Computed values

- trigonal WMoSSe₃ in P3m1, #156, neutral point defect W_Se (site 2 of 3), 24-atom cell, from the pure elements: rev-vdW-DF2 E_f 5.73 eV
- SnPbGe2Se2S2 in Pm: rVV10 enthalpy of mixing ΔH_mix from the Pm end members SnPbGe₂Se₄ and SnPbGe₂S₄ -10.52 meV per atom
- monoclinic Mg₄Ni₃ in C2/m, #12, (110) slab, 11.4 Å film: r2SCAN WF 3.62 eV
- ε-tantalum mononitride in P6̄2m, #189, (101̄0) slab, 16.5 Å film: PBEsol ⟨dNN⟩ 2.075 Å, separation of the film's two opposite outermost atomic planes 14.61 Å, minimum distance between any two atoms 2.036 Å